DFT results

TaSrAsO6 [P312]; r²SCAN shifted to the HSE06 gap; direct absorption edge (α = 1 μm⁻¹): 5.09 eV; calculated absorption edge offset above Eg: 0.71 eV; direct absorption edge (α = 10 μm⁻¹): 5.52 eV; direct contribution to the absorption coefficient at 589 nm: 0.00 per μm; ideal solar cell efficiency η (thickness L = 0.5 μm, direct absorption): 0.0 %
Mg30CrVO32 [P4/mmm]; r²SCAN+U shifted to the HSE06 gap; direct absorption edge (α = 1 μm⁻¹): 5.31 eV; calculated absorption edge offset above Eg: 2.46 eV; direct absorption edge (α = 10 μm⁻¹): 7.23 eV; direct contribution to the absorption coefficient at 589 nm: 0.00 per μm; ideal solar cell efficiency η (thickness L = 0.5 μm, direct absorption): 0.1 %
Zr2ON2 [P1]; r²SCAN shifted to the HSE06 gap; direct absorption edge (α = 1 μm⁻¹): 3.21 eV; calculated absorption edge offset above Eg: 0.56 eV; direct absorption edge (α = 10 μm⁻¹): 3.84 eV; direct contribution to the absorption coefficient at 589 nm: 0.00 per μm; ideal solar cell efficiency η (thickness L = 0.5 μm, direct absorption): 3.2 %
C14H19N2O2 [Cc]; r²SCAN+rVV10 shifted to the HSE06 gap; direct absorption edge (α = 1 μm⁻¹): 3.93 eV; calculated absorption edge offset above Eg: 0.50 eV; direct absorption edge (α = 10 μm⁻¹): 5.08 eV; direct contribution to the absorption coefficient at 589 nm: 0.00 per μm; ideal solar cell efficiency η (thickness L = 0.5 μm, direct absorption): 0.1 %
K3Co(CN)6 [P21/c]; r²SCAN shifted to the HSE06 gap; direct absorption edge (α = 1 μm⁻¹): 6.95 eV; calculated absorption edge offset above Eg: 0.09 eV; direct absorption edge (α = 10 μm⁻¹): 7.77 eV; direct contribution to the absorption coefficient at 589 nm: 0.00 per μm; ideal solar cell efficiency η (thickness L = 0.5 μm, direct absorption): 0.0 %
Sr3PoO6 [P21/c]; r²SCAN shifted to the HSE06 gap; direct absorption edge (α = 1 μm⁻¹): 3.88 eV; calculated absorption edge offset above Eg: 0.39 eV; direct absorption edge (α = 10 μm⁻¹): 4.15 eV; direct contribution to the absorption coefficient at 589 nm: 0.00 per μm; ideal solar cell efficiency η (thickness L = 0.5 μm, direct absorption): 0.2 %
MoK3F7 [Cm]; r²SCAN+U shifted to the HSE06 gap; direct absorption edge (α = 1 μm⁻¹): 5.18 eV; calculated absorption edge offset above Eg: 1.30 eV; direct absorption edge (α = 10 μm⁻¹): 7.23 eV; direct contribution to the absorption coefficient at 589 nm: 0.00 per μm; ideal solar cell efficiency η (thickness L = 0.5 μm, direct absorption): 0.0 %
C12H22N4O2 [Fdd2]; r²SCAN+rVV10 shifted to the HSE06 gap; direct absorption edge (α = 1 μm⁻¹): 4.11 eV; calculated absorption edge offset above Eg: 0.10 eV; direct absorption edge (α = 10 μm⁻¹): 4.25 eV; direct contribution to the absorption coefficient at 589 nm: 0.00 per μm; ideal solar cell efficiency η (thickness L = 0.5 μm, direct absorption): 0.0 %
magnesium bromide (MgBr2) [R-3m]; r²SCAN+rVV10 shifted to the HSE06 gap; direct absorption edge (α = 1 μm⁻¹): 5.71 eV; calculated absorption edge offset above Eg: 0.11 eV; direct absorption edge (α = 10 μm⁻¹): 6.51 eV; direct contribution to the absorption coefficient at 589 nm: 0.00 per μm; ideal solar cell efficiency η (thickness L = 0.5 μm, direct absorption): 0.0 %
SbP3O9 [C2221]; r²SCAN shifted to the HSE06 gap; direct absorption edge (α = 1 μm⁻¹): 6.19 eV; calculated absorption edge offset above Eg: 0.17 eV; direct absorption edge (α = 10 μm⁻¹): 6.22 eV; direct contribution to the absorption coefficient at 589 nm: 0.00 per μm; ideal solar cell efficiency η (thickness L = 0.5 μm, direct absorption): 0.0 %
BaOCNI [Pnma]; r²SCAN shifted to the HSE06 gap; direct absorption edge (α = 1 μm⁻¹): 5.78 eV; calculated absorption edge offset above Eg: 0.12 eV; direct absorption edge (α = 10 μm⁻¹): 5.97 eV; direct contribution to the absorption coefficient at 589 nm: 0.00 per μm; ideal solar cell efficiency η (thickness L = 0.5 μm, direct absorption): 0.0 %
PuBaK2O4 [P2/m]; r²SCAN shifted to the HSE06 gap; direct absorption edge (α = 1 μm⁻¹): 3.38 eV; calculated absorption edge offset above Eg: 0.28 eV; direct absorption edge (α = 10 μm⁻¹): 5.00 eV; direct contribution to the absorption coefficient at 589 nm: 0.00 per μm; ideal solar cell efficiency η (thickness L = 0.5 μm, direct absorption): 1.5 %
Ag2Rb3Cl5 [Immm]; r²SCAN+rVV10 shifted to the HSE06 gap; direct absorption edge (α = 1 μm⁻¹): 4.53 eV; calculated absorption edge offset above Eg: 0.90 eV; direct absorption edge (α = 10 μm⁻¹): 5.75 eV; direct contribution to the absorption coefficient at 589 nm: 0.00 per μm; ideal solar cell efficiency η (thickness L = 0.5 μm, direct absorption): 0.0 %
Fr4HBr3 [Cmmm]; r²SCAN+rVV10 shifted to the HSE06 gap; direct absorption edge (α = 1 μm⁻¹): 4.06 eV; calculated absorption edge offset above Eg: 0.30 eV; direct absorption edge (α = 10 μm⁻¹): 4.45 eV; direct contribution to the absorption coefficient at 589 nm: 0.00 per μm; ideal solar cell efficiency η (thickness L = 0.5 μm, direct absorption): 0.0 %
lead zirconium oxide (PbZrO3) [P4mm]; r²SCAN shifted to the HSE06 gap; direct absorption edge (α = 1 μm⁻¹): 3.74 eV; calculated absorption edge offset above Eg: 0.56 eV; direct absorption edge (α = 10 μm⁻¹): 4.69 eV; direct contribution to the absorption coefficient at 589 nm: 0.00 per μm; ideal solar cell efficiency η (thickness L = 0.5 μm, direct absorption): 0.3 %
NdLaH2I4 [P-6m2]; r²SCAN+rVV10 shifted to the HSE06 gap (remark: 4f levels left out); direct absorption edge (α = 1 μm⁻¹): 4.05 eV; calculated absorption edge offset above Eg: 0.28 eV; direct absorption edge (α = 10 μm⁻¹): 4.29 eV; direct contribution to the absorption coefficient at 589 nm: 0.00 per μm; ideal solar cell efficiency η (thickness L = 0.5 μm, direct absorption): 0.1 %
C10H18CdO9 [C2/c]; r²SCAN+rVV10 shifted to the HSE06 gap; direct absorption edge (α = 1 μm⁻¹): 5.16 eV; calculated absorption edge offset above Eg: 0.04 eV; direct absorption edge (α = 10 μm⁻¹): 5.22 eV; direct contribution to the absorption coefficient at 589 nm: 0.00 per μm; ideal solar cell efficiency η (thickness L = 0.5 μm, direct absorption): 0.0 %
BiY2Na3Se6 [C2/m]; r²SCAN+rVV10 shifted to the HSE06 gap; direct absorption edge (α = 1 μm⁻¹): 3.55 eV; calculated absorption edge offset above Eg: 0.39 eV; direct absorption edge (α = 10 μm⁻¹): 3.65 eV; direct contribution to the absorption coefficient at 589 nm: 0.00 per μm; ideal solar cell efficiency η (thickness L = 0.5 μm, direct absorption): 1.0 %
MoKF4 [P-1]; r²SCAN+U shifted to the HSE06 gap; direct absorption edge (α = 1 μm⁻¹): 4.24 eV; calculated absorption edge offset above Eg: 0.61 eV; direct absorption edge (α = 10 μm⁻¹): 7.51 eV; direct contribution to the absorption coefficient at 589 nm: 0.00 per μm; ideal solar cell efficiency η (thickness L = 0.5 μm, direct absorption): 0.1 %
Bi2SmLi3S6 [C2/m]; r²SCAN shifted to the HSE06 gap (remark: 4f levels left out); direct absorption edge (α = 1 μm⁻¹): 3.13 eV; calculated absorption edge offset above Eg: 0.44 eV; direct absorption edge (α = 10 μm⁻¹): 3.33 eV; direct contribution to the absorption coefficient at 589 nm: 0.00 per μm; ideal solar cell efficiency η (thickness L = 0.5 μm, direct absorption): 3.0 %
C11H18N2Sn [P-1]; r²SCAN+rVV10 shifted to the HSE06 gap; direct absorption edge (α = 1 μm⁻¹): 3.93 eV; calculated absorption edge offset above Eg: 0.00 eV; direct absorption edge (α = 10 μm⁻¹): 4.03 eV; direct contribution to the absorption coefficient at 589 nm: 0.00 per μm; ideal solar cell efficiency η (thickness L = 0.5 μm, direct absorption): 0.1 %
Cs2LiAg3F12 [R-3]; r²SCAN shifted to the HSE06 gap; direct absorption edge (α = 1 μm⁻¹): 3.77 eV; calculated absorption edge offset above Eg: 0.15 eV; direct absorption edge (α = 10 μm⁻¹): 4.19 eV; direct contribution to the absorption coefficient at 589 nm: 0.00 per μm; ideal solar cell efficiency η (thickness L = 0.5 μm, direct absorption): 0.4 %
YLi2KCl6 [R3]; r²SCAN+rVV10 shifted to the HSE06 gap; direct absorption edge (α = 1 μm⁻¹): 6.63 eV; calculated absorption edge offset above Eg: 0.00 eV; direct absorption edge (α = 10 μm⁻¹): 6.70 eV; direct contribution to the absorption coefficient at 589 nm: 0.00 per μm; ideal solar cell efficiency η (thickness L = 0.5 μm, direct absorption): 0.0 %
C24H36CoN2O8 [P1]; r²SCAN+rVV10 shifted to the HSE06 gap; direct absorption edge (α = 1 μm⁻¹): 6.40 eV; calculated absorption edge offset above Eg: 1.88 eV; direct absorption edge (α = 10 μm⁻¹): 7.73 eV; direct contribution to the absorption coefficient at 589 nm: 0.00 per μm; ideal solar cell efficiency η (thickness L = 0.5 μm, direct absorption): 0.0 %
ReBaO4F [C2/m]; r²SCAN shifted to the HSE06 gap; direct absorption edge (α = 1 μm⁻¹): 5.58 eV; calculated absorption edge offset above Eg: 0.05 eV; direct absorption edge (α = 10 μm⁻¹): 5.66 eV; direct contribution to the absorption coefficient at 589 nm: 0.00 per μm; ideal solar cell efficiency η (thickness L = 0.5 μm, direct absorption): 0.0 %
nickel orthoborate kotoite; r²SCAN+U shifted to the HSE06 gap; direct absorption edge (α = 1 μm⁻¹): 5.02 eV; calculated absorption edge offset above Eg: 0.12 eV; direct absorption edge (α = 10 μm⁻¹): 5.45 eV; direct contribution to the absorption coefficient at 589 nm: 0.00 per μm; ideal solar cell efficiency η (thickness L = 0.5 μm, direct absorption): 0.0 %
TlRbF4 [Pbcm]; r²SCAN shifted to the HSE06 gap; direct absorption edge (α = 1 μm⁻¹): 5.26 eV; calculated absorption edge offset above Eg: 0.72 eV; direct absorption edge (α = 10 μm⁻¹): 5.85 eV; direct contribution to the absorption coefficient at 589 nm: 0.00 per μm; ideal solar cell efficiency η (thickness L = 0.5 μm, direct absorption): 0.0 %
TaNaOCl4 [C2]; r²SCAN+rVV10 shifted to the HSE06 gap; direct absorption edge (α = 1 μm⁻¹): 4.23 eV; calculated absorption edge offset above Eg: 0.19 eV; direct absorption edge (α = 10 μm⁻¹): 4.38 eV; direct contribution to the absorption coefficient at 589 nm: 0.00 per μm; ideal solar cell efficiency η (thickness L = 0.5 μm, direct absorption): 0.0 %
Zn4CsSb3O12 [R3]; r²SCAN shifted to the HSE06 gap; direct absorption edge (α = 1 μm⁻¹): 3.77 eV; calculated absorption edge offset above Eg: 0.24 eV; direct absorption edge (α = 10 μm⁻¹): 4.78 eV; direct contribution to the absorption coefficient at 589 nm: 0.00 per μm; ideal solar cell efficiency η (thickness L = 0.5 μm, direct absorption): 0.3 %
PdAg2F4 [P21/c]; r²SCAN shifted to the HSE06 gap; direct absorption edge (α = 1 μm⁻¹): 3.25 eV; calculated absorption edge offset above Eg: 0.38 eV; direct absorption edge (α = 10 μm⁻¹): 3.95 eV; direct contribution to the absorption coefficient at 589 nm: 0.00 per μm; ideal solar cell efficiency η (thickness L = 0.5 μm, direct absorption): 2.4 %
Ti6Ca2O11N2 [Cm]; r²SCAN shifted to the HSE06 gap; direct absorption edge (α = 1 μm⁻¹): 3.75 eV; calculated absorption edge offset above Eg: 0.07 eV; direct absorption edge (α = 10 μm⁻¹): 4.00 eV; direct contribution to the absorption coefficient at 589 nm: 0.00 per μm; ideal solar cell efficiency η (thickness L = 0.5 μm, direct absorption): 0.3 %
Mg2GeSe4 [I-42m]; r²SCAN+rVV10 shifted to the HSE06 gap; direct absorption edge (α = 1 μm⁻¹): 3.27 eV; calculated absorption edge offset above Eg: 0.25 eV; direct absorption edge (α = 10 μm⁻¹): 3.45 eV; direct contribution to the absorption coefficient at 589 nm: 0.00 per μm; ideal solar cell efficiency η (thickness L = 0.5 μm, direct absorption): 2.2 %